Calculated properties

Q: What does r2SCAN+rVV10 on r2SCAN geometries give for cleavage fracture on a (111) plane decorated with Bi_Cu substitutional defects in Cu (Fm-3m) (bismuth sheet concentration 4.52/nm², equivalent to 1 in every 4 primitive planar cells, neutral supercell, split at an interlayer distance of 2.06 Å) (remark: the same calculation in r2SCAN missed its lab check; the guests by themselves already part the crystal)?
A: The change in relaxed work of separation per Bi atom (bulk-to-surface segregation energy, negative if embrittling) is -3.24 eV and the relative change in relaxed work of separation with respect to the pure crystal is -63.0 %.